reaction MoO2I2(g) + 2 NH3(g) → Mo(s) + N2(g) + 2 H2O(g) + 2 HI(g)
functional: r2SCAN+rVV10//rev-vdW-DF2
remark: this method missed its lab check, putting depositions too far uphill
electronic reaction energy ΔE_r: 2.40 eV
reaction Gibbs energy at 200 °C with all gaseous species at partial pressures of 1 bar: 0.86 eV
reaction Gibbs energy at 300 °C with all gaseous species at partial pressures of 1 bar: 0.60 eV
reaction Gibbs energy at 400 °C with all gaseous species at partial pressures of 1 bar: 0.34 eV

clean Si(001)-2×1, with its top layer of Sb, reaction Ga (adatom) + Sb (top layer) → Ga (top layer) + Sb (adatom) (incorporation of an adatom), 2.36 nm² cell
functional: HSE06-D3(BJ)//r2SCAN+rVV10
remark: not checked against measurements
incorporation energy (negative if favourable): 0.16 eV

cadmium–tellurium neutral-atom pair in isolation, unrestricted formalism, lowest electronic state obtained
functional: scalar-relativistic r2SCAN
⟨S²⟩ at 1.4 Å: 0.00
⟨S²⟩ at 1.5 Å: 0.00
⟨S²⟩ at 1.6 Å: 0.00
⟨S²⟩ at 1.8 Å: 0.00
⟨S²⟩ at 2 Å: 0.00
⟨S²⟩ at 2.2 Å: 0.00

gas-phase oxidative addition of HCl to PtCl₂(CO)₂ to form PtHCl₃(CO)₂
functional: PBE0-D3(BJ)//ωB97X-D3(BJ)
remark: the same calculation in ωB97M-V missed its lab check on activation energies
Δ‡H at 298 K (singlet PES, referenced to separated reactants): 197.3 kJ mol⁻¹

YNiGa₄ (Cmcm, No. 63), r2SCAN-relaxed structure, a < c < b
functional: HSE06
areal ballistic conductance for transport normal to the (001) plane: 0.501 ×10¹⁵ S/m²
areal ballistic conductance for transport normal to the (100) plane: 0.538 ×10¹⁵ S/m²
areal ballistic conductance for transport normal to the (010) plane: 0.357 ×10¹⁵ S/m²
areal ballistic conductance for transport normal to the (110) plane: 0.526 ×10¹⁵ S/m²
areal ballistic conductance for transport normal to the (101) plane: 0.520 ×10¹⁵ S/m²
areal ballistic conductance for transport normal to the (011) plane: 0.476 ×10¹⁵ S/m²

gas-phase dissociative electron attachment e⁻ + Zr(MeCp)Me(OMe) → ZrMe(OMe)⁻ + MeCp
functional: PBE0-D3(BJ)//ωB97X-D3(BJ)
remark: not checked against measurements
thermodynamic threshold (T = 0 K): 3.99 eV

EtSH adsorbed on bare rutile TiO2(110), adsorbed without dissociation, 0.87/nm²
functional: HSE06-D3//r2SCAN+rVV10
remark: not checked against measurements; depends on the slab's thickness
adsorption energy, negative when adsorption is favourable: -1.34 eV

copper–tantalum neutral-atom pair in isolation, lowest electronic state found, relative to the separated-atom limit
functional: scalar-relativistic ωB97M-V
remark: not checked against measurements; lacks spin-orbit coupling, which matters here
interatomic potential at 1.6 Å: 7.904 eV
interatomic potential at 1.8 Å: 2.429 eV
interatomic potential at 2 Å: 0.005 eV
interatomic potential at 2.2 Å: -1.029 eV

Ru_1/α-Al₂O₃(0001) (adatom on the bare support)
functional: r2SCAN+rVV10
remark: functionals disagree on its spin
closest O separation at the diffusion saddle point (lowest-barrier hop): 2.30 Å
height h at the TS of the most favorable hop, above the top atom of the clean surface: 1.87 Å
Bader charge in the transition state (TS) of the easiest hop: 0.00 e
magnitude of the adatom's Hirshfeld spin moment at the transition state of the lowest-barrier hop: 3.61 μB

Si₃H₈* → SiH₃SiHSiH₃* + H* on Si-terminated tetragonal MoSi₂(112) with 16.9 preadsorbed Si atoms/nm², cell cross-section 1.24 nm^2
functional: RPBE//rev-vdW-DF2
remark: not checked against measurements; the surface itself rearranges; the layer rearranges into a lower form than its reference; the layer has a lower arrangement that the search missed
reaction energy E_rxn, non-interacting separate adsorbates: -1.26 eV

elemental silicon, Sb_Si–Clᵢ center, μ_tot(q = +2) = 0 μB, μ_tot(q = +1) = 1 μB
functional: DD-r2SCAN
remark: one charge is never the lowest (negative U); the pair isn't bound at some charges; from an extrapolated curve; such values missed their lab check
E(q = +1, R_eq of q = +2) − E(q = +1, R_eq of q = +1): 0.14 eV
S_HR in charge state +1, from the geometry of charge state +2: 8.4

gas-phase dissociative ionization e⁻ + FeCpH(CO)2 → FeH(CO)2⁺ + Cp + 2 e⁻
functional: B2GP-PLYP-D3(BJ)//ωB97X-D3(BJ)
remark: not checked against measurements; a ground state's spin is unsure; spin-contaminated; a structure keeps a stray imaginary mode
thermodynamic threshold (T = 0 K): 12.62 eV

near-interfacial V_O defect with one N atom added, a-Al₂O₃ on a-InGaZnO₄, a-InGaZnO₄ side of interface 2, d = 1.6 Å
functional: r2SCAN
remark: one site in one model; includes a wider rearrangement of the stack; a lower structure may be missing; not checked against measurements
nitrogen binding energy (positive when bound, relative to the free atom) for a charge-conserving reaction at q = +2: 1.27 eV
E_b(N) at E_F = E_C of a-InGaZnO₄ (vs. free N atom, E_b > 0 means bound): 3.77 eV

GaAl₇N₈ (Cm, No. 8), B_N defect, ordered alloy, Wyckoff 4b, NN: 3 Al + 1 Ga, d_avg = 1.90 Å
functional: r2SCAN with HSE06 band edges
remark: the host's gap may be too narrow
E(+/0) - E_VBM: 1.85 eV
E_CBM - E(+/0): 3.38 eV
E(0/-) - E_VBM: 2.85 eV
E_CBM - E(0/-): 2.38 eV
E(-/2-) - E_VBM: 3.78 eV
E_CBM - E(-/2-): 1.45 eV

α-aluminium trifluoride (R3̄c, No. 167), Cu_Al defect
functional: r2SCAN with HSE06 band edges
remark: such peaks were too low in GaN; this method missed its lab check on levels
peak emission energy E_em for electron capture at charge 0 (if radiative): 4.53 eV

fluorine-on-oxygen substitutional defect in amorphous indium-gallium-zinc oxide (In:Ga:Zn molar ratio of 2:1:1), host O site (original neighbors: Ga 1.84 Å, Zn 1.86 Å, In 2.14 Å), Fermi level: CBM, references: 1/2 F₂, 1/2 O₂
functional: HISS
remark: a learned potential made the glass; not checked against measurements; one site in one model; includes a lasting rearrangement of the glass
E^f (q = +1): -1.10 eV

substitutional chlorine impurity (Cl_O) in an amorphous oxide of In and Ga in the atomic ratio 3:1, E_F = E_C, with ½Cl₂ and ½O₂ as reference states
functional: DD-PBE0
remark: a learned potential made the glass; not checked against measurements; some sites trap no further electrons
standard deviation of the defect formation energy across sites (q = +1): 0.37 eV

NiAl (Pm-3m), Nb on Al's site at the antiphase boundary on (112), with a shift of 1/2[11-1]
functional: RPBE on r2SCAN geometries
remark: not checked against measurements
segregation energy at the site closest to the fault plane (negative = bound): -0.421 eV

B3-type GaN with cation-site occupancies of 12.5% Zn and 12.5% Ti, zero stress, one Ga₃₆Zn₆Ti₆N₄₈ special quasirandom structure (SQS)
functional: r2SCAN+rVV10
effective CN of Ga: 4.0
mean bond length of gallium atoms: 1.945 Å
effective CN of Ti: 4.0
mean bond length of titanium atoms: 1.921 Å
effective CN of Zn: 4.0
mean bond length of zinc atoms: 2.020 Å

amorphous In-Ga-Zn oxide (In:Ga:Zn = 1:1:2), Zn atom (bonded to 4 O; 2.64 Å from the defect) at interstitial H (charge -1; as a hydroxyl; nearest metals Zn at 2.5 Å, In at 2.6 Å, Zn at 2.6 Å, Zn at 2.9 Å and Zn at 3.0 Å)
functional: HSE06 on r2SCAN geometries
remark: such values missed their lab check; a learned potential made the glass; it may ionize in a larger cell; metals trap two of the electrons, and in HSE06 such forms are almost never as stable as charge +1; includes a lasting rearrangement of the glass
⁶⁷Zn quadrupolar coupling constant C_Q: 28.5 MHz

nitrogen-on-oxygen substitutional defect in amorphous indium-gallium-zinc oxide (In:Ga:Zn molar ratio of 10:1:1), O site, first-shell In at 2.11, 2.18, 2.20 and 2.44 Å in the undefected cell
functional: r2SCAN
remark: a learned potential made the glass; not checked against measurements, and a related check on crystals missed; the RPA puts such levels lower in energy; one site in one model
E_CBM - E(+/-): -0.02 eV

c-boron nitride, Sb_B defect, charge-neutral
functional: r2SCAN + T-matrix and Boltzmann transport
remark: this method missed its lab check
defect concentration at which κ_latt(300 K) is 10% below its defect-free value: 1.4e+18 cm^-3
defect concentration at which κ_latt(300 K) is 50% below its defect-free value: 2.4e+19 cm^-3

non-crystalline In–Ga–Zn oxide with [In]:[Ga]:[Zn] = 3:1:2, Zn atom (bonded to 4 O at 1.94 to 1.99 Å), pristine, quenched model 4
functional: r2SCAN
remark: such values missed their lab check; a learned potential made the glass
⁶⁷Zn quadrupolar coupling constant C_Q: 11.4 MHz
electric field gradient asymmetry parameter: 0.42

amorphous InGaZnO4, In atom (bonded to 5 O; 3.73 Å from the defect) at interstitial H (charge -1; as H on metal; nearest metals In at 1.8 Å, Zn at 2.0 Å, In at 2.2 Å, In at 2.7 Å and Zn at 2.8 Å)
functional: r2SCAN
remark: not checked against measurements; a learned potential made the glass; usually not the lowest form at this charge; without the cell's charged background, about 0.2 eV higher per unit of positive charge; with the core hole its sign may differ
In 1s binding energy shift in the initial-state approximation, relative to the In mean in the pristine film: -0.27 eV
defect-induced initial-state shift in the In 1s binding energy of the same atom: -0.04 eV